Computed values

With r²SCAN, we obtain for Ni substituting for Si at the coincidence interface of Si-terminated NiSi2(111) with O-terminated α-quartz SiO2(0001) (substituting for Si 3.5 Å from the interface plane, one antisite atom per 0.88 nm², matched at 7:4 surface cells, rotated by 19.1°, SiO2 strained by 2.4% and 2.4%) (remark: not checked against measurements; an idealized interface, with no sites tried inside the SiO2; the partner has distorted) a bulk-to-segregation-site energy difference for the solute, substitutional in bulk NiSi$_{2}$ as reference (negative = exothermic segregation) of 0.97 eV.
Calculations on the B$_\text{N}$–B$_\text{N}$ complex in hexagonal BN (at the measured lattice, charge -1, spin 1/2, about Cs symmetry, nucleus: N with 3 B at 1.38 to 1.43 Å, 2.53 Å from the atom with the most spin) with HSE06 yield a ¹⁴N principal hyperfine coupling constant (smallest in magnitude) of -0.99 MHz, a ¹⁴N principal hyperfine coupling constant (middle by magnitude) of -1.10 MHz, a largest-magnitude principal value of the ¹⁴N hyperfine tensor of -2.08 MHz and a core spin-polarisation contribution to the ¹⁴N Fermi contact term of 0.30 MHz.
With r2SCAN+rVV10, we obtain for the band of the C-O stretch of O bonded to C and Hf (mixed with the Hf-O stretch of O bonded to C and Hf; one mode per cell) at the reacting site after the step O-HfCl3* + tBuOH → O-HfCl2(OtBu)* + HCl (earlier: HfCl4 binds at O-H and loses Cl as HCl) on OH-terminated α-cristobalite SiO$_{2}$(101) with 4.9 single Si-OH groups per nm² (1.6 nm² surface cell) (remark: not checked against measurements; the product may have lower forms) a per-cell infrared absorption intensity for light polarized normal to the surface of 82 km/mol.
With r2SCAN-D4//ωB97X-D3(BJ), we obtain for the product complex of the gas-phase ligand exchange Ti(CH3)3I + Al(CH3)3 → Ti(CH3)4 + Al(CH3)2I (singlet) (remark: not checked against measurements) a H − H(separated reactants) at 298 K of -18.6 kJ/mol.
With r2SCAN+rVV10, we obtain for a gain peak (mostly the antisymmetric deformation of CH3 bonded to N) in the infrared difference spectrum (after less before, reacting groups only, field normal to the surface, 20 cm-1 line width) of the step O-H* + Hf(NMe2)4 → O-Hf(NMe2)3* + HNMe2 on 4H-SiC(0001) slab with one OH adsorbed on every first-layer Si atom (1.0 nm² surface cell) (remark: not checked against measurements; an idealized termination; the product may have lower forms) a per-cell gain in infrared absorption intensity, given as that of one equally tall line of 7.3 km/mol.
Calculations on an Ge atom dissolved interstitially in amorphous Ta$_{2}$O$_{5}$ (Fermi energy at midgap) with DD-PBE0 on r2SCAN geometries (remark: not checked against measurements; a learned potential made the glass) yield an equilibrium charge state of 4 e.
With r2SCAN+rVV10//rev-vdW-DF2, we obtain for SiN(CH$_{3}$)$_{2}$* on CsCl-structured RuSi(110), Ru/Si-terminated, precovered with 6.2 C nm⁻² (supercell area of 0.97 nm²) (remark: the same calculation in rev-vdW-DF2 missed its lab check on clean surfaces; the surface itself rearranges; the layer rearranges into a higher form than its reference, and a lower one may exist; an adsorbed state may be short-lived; may include a further rebuilding of the surface) a ΔE$_{form}$ (ref. CH$_{4}$(g), NH$_{3}$(g), SiH$_{4}$(g), H$_{2}$(g)) of 1.41 eV and a ΔE$_{ads}$ relative to the clean surface (positive = weaker adsorption) of 0.87 eV.
Calculations on Pt diffusion via vacancies in orthorhombic TiSi$_{2}$ (Cmcm, orthorhombic) (substituting for Si, with an Si vacancy partner, cell setting a < c < b) with r²SCAN yield a QTAIM charge of Pt in the ground-state configuration of -1.49 e, a magnetic moment of Pt in the lowest-energy state of 0 μB, a relaxation volume in the lowest-energy state of -0.2 Å3, a closest Pt-Si contact in the lowest-energy structure of 2.47 Å and a closest Pt-Ti contact in the lowest-energy structure of 2.69 Å.
With HSE06, we obtain for the Al$_\text{C}$–Vac$_\text{C}$ complex in cubic diamond (C) (charge 0, spin 1/2, about Cs symmetry, nucleus: C with 3 C at 1.51 to 1.52 Å and 1 Al at 2.06 Å, with the most spin) a ¹³C isotropic hyperfine parameter a$_{iso}$ of 112 MHz, a b(¹³C) (where A∥ = a + 2b) of 35.1 MHz, a Voronoi atomic spin population ρ of 0.311 electrons, an integrated s spin density inside the atomic PAW sphere of 0.021 electrons and a p contribution to the site's PAW-sphere spin magnetisation of 0.192 electrons.
Calculations on an In atom (bonded to 6 O at 2.11 to 2.28 Å) (the lower in coupling of 2 such) in amorphous In-Ga-Zn oxide (In:Ga:Zn = 3:2:1) (defect-free, quenched sample 5) with r2SCAN with semicore states (remark: such values missed their lab check, which had only other elements; a learned potential made the glass) yield a ¹¹⁵In quadrupolar coupling constant C_Q of 91 MHz.
Calculations on the Be$_\text{Ga}$–Be$_\text{Ga}$ complex in wurtzite GaN (global-minimum configuration found for each charge state) with r²SCAN (remark: not checked against measurements) yield a relaxation volume for q = -1, E$_{F}$ at the VBM of -10.6 Å3, a V$_{rel}$ (q = -1, E$_{F}$ = CBM) of -16.4 Å3, a sensitivity of the defect formation energy to biaxial tensile strain in the (001) plane, charge state -1, electron chemical potential at the VBM of 279 meV/%, a strain derivative of the defect formation energy for uniaxial stress along [100] (tensile strain positive), charge state -1, E$_{F}$ at the VBM, minimum over defect orientations of 93 meV/% and a max. dE_f/dε over orientations (uniaxial stress ∥ [100], tensile ε > 0, q = -1, E$_{F}$ = E$_{VBM}$) of 97 meV/%.
Calculations on a C$_\text{O}$ center in orthorhombic HfO$_{2}$ (Pca2$_{1}$, orthorhombic) (4-coordinate O site, mean O–Hf bond length 2.18 Å, spin-only moments 0 μB (charge +4) and 1 μB (charge +3), charge +3 in a higher-lying local minimum) with HSE06 (remark: it has rearranged away from the named sites; such energies were too low in their lab check) yield an E$_{opt}$ (vertical), electron photoionization to the conduction band from charge +3 of 3.10 eV and a photon energy of vertical emission on hole capture at charge +3, if radiative of 2.98 eV.
Calculations on an In atom (bonded to 6 O; 2.97 Å from the defect) at interstitial H (charge +1; as a hydroxyl; nearest metals Zn at 2.4 Å, In at 2.5 Å, In at 2.6 Å, In at 2.7 Å and In at 3.0 Å) in amorphous In-Ga-Zn-O (In:Ga:Zn = 5:1:6) with LAK on r2SCAN geometries (remark: such values missed their lab check, which had only other elements; a learned potential made the glass; the structure isn't a minimum in HSE06) yield a ¹¹⁵In quadrupolar coupling constant C_Q of 193 MHz.
With TASK, we obtain for interstitial O near the interface of HfO2 on GaN(0001) (4.4 Å into the amorphous HfO2 from interface 2, the N face, (000-1), of GaN against HfO2, bonded to 3 Hf + 1 O at charge 0, bonded to 4 Hf at charge -2) (remark: one site in one model; one charge is only metastable; not converged with the cell's size; the same calculation in HSE06 missed its lab check) an ε(-1/-2) − E$_{VBM}$, GaN of -0.09 eV.
With RPBE on r2SCAN geometries, we obtain for the recoil ejection of SO2 from the surface of monolayer of MoS2, then modified (S replaced by 2 O: 2.9 per nm²) (kick along the outward normal to the group SO2 as a whole with ligands that it shared with its neighbours, which has 1 S-O and 1 O-Mo bonds to the surface and whose S lies 0.87 Å below the highest atom, 1.40 nm² cell at 0 K) (remark: not checked against measurements) a neutral SO$_{2}$ removal energy at frozen geometry of 1.85 eV.
With r2SCAN+rVV10//rev-vdW-DF2, we obtain for Al(Me-amd)I2 adsorbed on Al/Cu-terminated θ-CuAl2(101) (Me-amd: N,N'-dimethylacetamidinate) (remark: the same calculation in rev-vdW-DF2 missed its lab check) an adsorbate binding energy (negative = attractive) of -1.94 eV and an E$_{form}$ (ref. Al(s), CH$_{4}$(g), NH$_{3}$(g), HI(g), H$_{2}$(g)) of -0.32 eV.